ZnBaSi<sub>3</sub> (I4mm)
functional: PBEsol
phonon-limited resistivity at 300 K: 16.4 μΩ cm

β-PtO<sub>2</sub> (Pnnm), -4.5% uniaxial strain along [001]
functional: HSE06
remark: without LO-TO splitting
highest zone-center phonon: 777 cm⁻¹
observed: unstrained PtO2 (α, P-3m1): highest zone-centre phonon 560 cm⁻¹ (Eg, highest of Raman-active modes only, Raman scattering)